DFT results

At the DFT-PBEsol level, the band of the bend of OH bonded to Ga and Mo (one mode per cell) at the reacting site before the step O-H* + O-MoO2Cl* → (O)2MoO2* + HCl (earlier: MoO2Cl2 binds at O-H and loses Cl as HCl) on amorphous InGaZnO₄ with 6.9 OH/nm² (cell area 1.2 nm²) (remark: not checked against measurements; one small patch, and a learned potential made the glass) shows an IR band intensity per simulation cell (electric field along the surface normal) of 5.9 km/mol.
At the DD-PBE0 on HSE06 geometries level, a complex of substitutional carbon on the oxygen site and substitutional carbon on the oxygen site in α-aluminium oxide (q = +1, S = 1/2, approximately C1 symmetry) shows an integrated spin density summed over all Al sites of 0.25 electrons, an integrated spin density summed over all C sites of 0.62 electrons and an integrated spin density summed over all O sites of 0.13 electrons.
According to r²SCAN on r²SCAN+rVV10 geometries, a B atom (bonded to 3 F, and to O of the surface) of intact adsorbed BF3 on hydroxylated m-HfO₂(001) at a bridging OH coverage of 7.6 nm⁻² (adsorption density 0.95 nm⁻²) has a ground-state Bader charge of B of 2.45 e, a final-state Bader charge of B, including the core-hole charge of 2.28 e and a Bader electrons gained by the adsorbate upon core-hole creation (overestimates the charge transfer) of 0.48.
At the r²SCAN+rVV10 level, a hexagonal wurtzite Al₀.₆₇Sc₀.₃₃N(0001) slab between the Ti-terminated (111) surfaces of two TiN electrodes shorted together (8 cation planes thick, ordered alloy with zigzag chains of the rarer cation, rock-salt TiN strained to fit the film, abrupt single-domain model, with Nb in place of the metal of the electrode's first plane at its top interface, polarized away from the top interface, at the interface that the polarization points away from) (remark: not checked against measurements; the electrode is strained by up to 5.6%) shows an interfacial Sc–Nb contact density (Sc in the film, Nb in the electrode) of 14.5 per nm², a closest Sc(film)···Nb(electrode) contact of 2.77 Å and an average Sc(film)–Nb(electrode) contact distance of 3.26 Å.
According to harmonic transition-state theory on RPBE//rev-vdW-DF2, the reaction CH3OH* → CH3O* + H* on Ru(0001) precovered with 1.9 chd per nm² (1.59 nm² cell, chd: 1,3-cyclohexadiene) has a base-10 logarithm of the per-site reverse rate constant in s⁻¹ at 300 °C and unit coverages of 3.8.
At the optB88-vdW on rev-vdW-DF2 geometries level, an ordered monolayer of the alcohol C4H10O (R-OH → RO* + H*, R = butyl, H* on a surface anion) on clean rutile TiO₂(110) slab (remark: this kind of calculation missed its lab check; sensitive to the slab's thickness; at one density or more, not every molecule is bonded to the surface; at one density or more, protons moved, so the layer isn't quite the equation's product) shows a grafting density giving the lowest per-molecule energy (of 2.61, 3.49 and 5.23) of 3.49 molecules/nm².
According to DFT-HSE06, a complex of substitutional hafnium on the silicon site and substitutional boron on the silicon site in quartz (silicon dioxide) (space group P3₂21, No. 154) (charge 0, spin 1/2, about C1 symmetry, nucleus: O with 1 B at 1.48 Å and 1 Hf at 2.03 Å, with the most spin) has a ¹⁷O principal hyperfine coupling constant (smallest in magnitude) of 32.8 MHz, a principal component of A(¹⁷O) with the second-largest magnitude of 33.3 MHz, a largest-magnitude principal value of the ¹⁷O hyperfine tensor of -237 MHz and a core-polarisation term of the isotropic ¹⁷O HFCC of 76.1 MHz.
At the DFT-r2SCAN level, an O atom (bonded to 1 In, 1 Ga and 1 Zn; 3.01 Å from the defect) at interstitial H (charge +1; as a hydroxyl; nearest metals Ga at 2.4 Å, Ga at 2.5 Å, Zn at 2.9 Å, In at 3.1 Å and Ga at 3.2 Å) in amorphous indium gallium zinc oxide with an atomic ratio of In:Ga:Zn = 1:2:1 (remark: not checked against measurements; a learned potential made the glass; without the cell's charged background, about 0.2 eV higher per unit of positive charge; with the core hole its sign may differ) shows an initial-state ΔBE(O 1s) vs. the O mean in the defect-free film of -0.49 eV and an initial-state chemical shift of the O 1s XPS binding energy from the same atom's defect-free value of 0.06 eV.
At the PBEsol ΔSCF on HSE06 geometries level, a Si atom (bonded to 4 Si at 2.35 to 2.37 Å; 2.8 Å from the defect's centre; 7.4 Å into the Si0.5Ge0.5 from the Si0.5Ge0.5/SiO2 interface at the channel's upper face) at interstitial H (charge -1; 7.2 Å into the Si0.5Ge0.5 from the Si0.5Ge0.5/SiO2 interface at the channel's upper face) in a stack of Si₀.₅Ge₀.₅(001) channel strained to Si with HfO₂/SiO₂ as gate dielectric (remark: atoms' shifts narrowly missed their lab check; one small model of the interface; the alloy is an ordered stand-in; the frozen core made Si's shifts 12% too large in test molecules) shows a Si 2p core-level shift (CLS) referenced to the same atom in the defect-free cell of -0.22 eV, a Si 2p binding-energy shift excluding final-state screening, vs. the same atom with no defect of -0.21 eV and a screening part of the defect-induced Si 2p core-level shift (same atom, with vs. without the defect) of -0.01 eV.
According to DFT-r2SCAN, wurtzite BeO (stress-free, uniform polarization reversal through the layered hexagonal structure) (remark: not checked against measurements; the saddle didn't fully converge) has an energy barrier for polarization reversal of 273.0 meV per formula unit.
According to rev-vdW-DF2, hydrogen loss from adsorbed CH₃CCHC(CH₂)O (CH₃CCHC(CH₂)O* → CH₂CCHC(CH₂)O* + H*) on the Ni/Si-terminated NiSi(010) slab with bulk axes b < a < c (remark: this method missed its lab check) has a reaction barrier measured from the adsorbed reactant of 0.92 eV.
At the DFT-HSE06 level, a single O vacancy near where Al₂O₃ meets the As-terminated (001) face of GaAs (5.9 Å into the amorphous Al2O3 from interface 1, the upper As-terminated (001) face of GaAs against Al2O3, total charge +1, reaction: H in the O vacancy → the vacancy + H on a nearby anion) (remark: one path at one site in one model; may include a change elsewhere in the stack; not checked against measurements) shows an energy barrier from the initial state to the transition state of 2.63 eV.